First-principles data

formula; symmetry; system; method; strain normal to the (0001) plane [%]
ordered Ge0.25Si0.75; P3m1; (0001) biaxial strain, ε = +0.8%; PBEsol; -0.268
delafossite AgInO2; R-3m; +4.5% biaxial strain in the (0001) plane; PBEsol; -2.523